Calculated properties

Formula & Space group & Method & Result \\
\hline
Y$_{2}$Pd$_{5}$Zn$_{2}$In & P4/mbm, #127 & DFT (r2SCAN) & volume 18 Å³/atom \\
Rb2KCrF6 & Fm-3m & r2SCAN+U & electrons per atom (filled shells, F 2p) 5.7; band centre from the valence band top (filled shells, F 2p) -3.43 eV \\
Sb$_{3}$AsTe$_{6}$ & P2$_{1}$/m, #11 & r2SCAN+rVV10 & electrons per atom (filled shells, As 4p) 3.1; band centre from the valence band top (filled shells, As 4p) -4.00 eV; electrons per atom (filled shells, Te 5s) 1.9; band centre from the valence band top (filled shells, Te 5s) -11.12 eV; electrons per atom (filled shells, Te 5p) 4.2; band centre from the valence band top (filled shells, Te 5p) -2.66 eV \\
SrRuRhGe$_{2}$ & I$\bar{4}$m2, #119 & DFT (r2SCAN) & quadrupole coupling size (Ge) 38.4 MHz; highest NQR line (Ge) 6.27 MHz \\
BaLaPd$_{4}$ & F$\bar{4}$3m, #216 & DFT (r2SCAN) & nearest neighbours (Pd–Pd) 2.79 Å; nearest neighbours (Ba–Pd) 3.28 Å; nearest neighbours (La–Pd) 3.28 Å \\
Ba$_{4}$FeOs$_{2}$O$_{12}$ & R$\bar{3}$m, #166 & hybrid DFT (HSE06) & calculated gap of one spin 2.90 eV \\
Sc$_{4}$OsCu$_{2}$Ga & R$\bar{3}$m, #166 & DFT (r2SCAN) & interband ε2 (0.5 eV) 91; interband ε2 (0.75 eV) 49; interband ε2 (1 eV) 24; interband ε2 (1.25 eV) 12; interband ε2 (1.5 eV) 8.9; interband ε2 (2 eV) 11 \\
Ti6O & Cmmm & DFT (r2SCAN) & field gradient Vzz (O) 1.46 ×10²¹ V/m²; field gradient's asymmetry (O) 0.20; quadrupole coupling size (O) 0.905 MHz; highest NQR line (O) 0.269 MHz \\
La$_{2}$VIr$_{4}$Si$_{3}$ & P$\bar{4}$m2, #115 & DFT (r2SCAN) & quadrupole coupling size (V) 1.15 MHz; highest NQR line (V) 0.239 MHz \\
RhPt$_{3}$Sn & Cmcm, #63 & DFT (r2SCAN) & calculated band gap with spin-orbit coupling 0.00 eV \\
Rb3Ce3InS8 & R-3m & r2SCAN+rVV10 & formation energy -1.8 eV/atom \\
MgNiRhGa & F$\bar{4}$3m, #216 & DFT (r2SCAN) & volume 13 Å³/atom \\